Computed values

We ran hybrid DFT (HSE06) on zinc-blende ScN(1 1 0) surface (slab thickness = 5.1 Å) and found that its conduction band minimum below the vacuum level is 2.0 eV.
When the (11-20) surface of Al2AsSb (space group P3m1) (6.3 Å film) is calculated with DFT-PBE, the conduction band minimum below the vacuum level is 4.5 eV.
We ran PBE+D3(BJ) on a sheet of ordered In$_{0.5}$Ga$_{0.5}$Se (space group P$\bar{3}$m1) (2L) and found that its conduction band minimum below the vacuum level is 4.4 eV.
We ran r2SCAN+D4 on a sheet of ordered In$_{0.5}$Ga$_{0.5}$S (space group P$\bar{3}$m1) (2L) and found that its conduction band minimum below the vacuum level is 4.1 eV.